ErRuSn (Imm2, no. 44); PBE; formation energy -0.53 eV per atom